At the DD-r2SCAN level, a silicon interstitial in zinc-blende Si0.5Ge0.5 (an ordered alloy, net spin 1 μB at charge +1 and 0 μB at charge 0) (remark: one charge is never the lowest (negative U); one vibration describes it poorly; the carrier changes its orbital on the way; such barriers missed their lab check, and real ones can be far lower) shows a Marcus barrier for electron capture in charge state +1 of 0.28 eV, a classical barrier to hole trapping by the defect in charge state 0, from configuration-coordinate curves of 0.03 eV and a non-radiative hole-capture barrier by Marcus theory, starting from charge state 0 of 0.03 eV. At the DFT-HSE06 level, interstitial platinum in 4H-CSi (space group P63mc) (net spin 0 μB at charge +2 and 1 μB at charge +1) (remark: other motions may carry the capture; such barriers missed their lab check, and real ones can be far lower) shows a Marcus barrier for electron capture in charge state +2 of 1.51 eV. According to DFT-r2SCAN, a substitutional oxygen atom in diamond-cubic Ge (space group Fd-3m) (net spin 0 μB at charge 0 and 1 μB at charge -1) (remark: it has rearranged away from the named sites; depends on the cell's size; such barriers missed their lab check, and real ones can be far lower) has a Marcus barrier for electron capture in charge state 0 of 0.20 eV and a non-radiative hole-capture barrier by Marcus theory, starting from charge state -1 of 0.03 eV. At the DD-r2SCAN level, a silicon vacancy in hafnon (HfO4Si) (net spin 2 μB at charge 0 and 1 μB at charge -1) (remark: the same atoms are lower as another defect; such barriers missed their lab check, and real ones can be far lower) shows a non-radiative hole-capture barrier by Marcus theory, starting from charge state -1 of 0.33 eV. At the DFT-HSE06 level, a chromium dopant on a zirconium site in monoclinic O2Zr (space group P21/c) (net spin 3 μB at charge -1 and 4 μB at charge -2) (remark: one vibration describes it poorly; the host also self-traps holes; such barriers missed their lab check, and real ones can be far lower) shows a non-radiative hole-capture barrier by Marcus theory, starting from charge state -2 of 1.09 eV. At the DD-r2SCAN level, Y on Si's site in α-quartz SiO2 (space group P3221) (net spin 2 μB at charge +1 and 1 μB at charge 0) (remark: it has rearranged away from the named sites; the same atoms are lower as another defect; such barriers missed their lab check, and real ones can be far lower) shows a non-radiative hole-capture barrier by Marcus theory, starting from charge state 0 of 0.13 eV. At the DFT-r2SCAN level, an indium–vacancy defect pair (In(Hf)–V(O)) in monoclinic HfO2 (on the O site with 3 Hf neighbours at a mean 2.08 Å, net spin 0 μB at charge +1 and 1 μB at charge 0) (remark: one charge is never the lowest (negative U); such barriers missed their lab check, and real ones can be far lower) shows a Marcus barrier for electron capture in charge state +1 of 0.02 eV. According to HISS, interstitial platinum in β-N4Si3 (net spin 1 μB at charge +1 and 0 μB at charge 0) (remark: other motions may carry the capture; the carrier changes its orbital on the way; one vibration describes it poorly; such barriers missed their lab check, and real ones can be far lower) has a Marcus barrier for electron capture in charge state +1 of 1.52 eV.